First-principles data

1. HfZrO4 [Pc, monoclinic], Al_Zr–Si_Hf complex, polar orthorhombic phase, Hf and Zr in alternate (001) planes, charge 0, spin 1/2, about C1 symmetry, nucleus: O with 1 Si at 1.79 Å, 1 Zr at 2.50 Å and 1 Hf at 2.74 Å, with the most spin: r2SCAN on HSE06 geometries (remark: a lower, rearranged state exists; in a test radical the isotropic part was over 25% off the all-electron value) isotropic ¹⁷O hyperfine coupling a -90.2 MHz, axial ¹⁷O hyperfine coupling b (A∥ = a + 2b) -107 MHz
2. non-crystalline SiOₓ of composition x = 1.75 (Si40O70 cell), one NH3 molecule, min.-energy site, 1 cell, d(center–nearest atom) = 2.44 Å in pristine glass, min. contact d(N···Si) = 2.13 Å: r2SCAN on r2SCAN+rVV10 geometries (remark: not checked against measurements; the glass is a bond-switching model) solution energy (from the free gas, negative if bound) -0.50 eV